Calculated properties

gaseous WO2F2 by PBE0-D3(BJ) -> dipole moment 1.71 D, HOMO energy -9.81 eV, calculated HOMO-LUMO gap 7.23 eV, zero-point energy 29.1 kJ/mol, standard entropy at 298 K 321 J/(mol K)
gaseous Ni(tmeda)Cl, tmeda: tetramethylethylenediamine by ωB97X-D3(BJ) -> dipole moment 9.25 D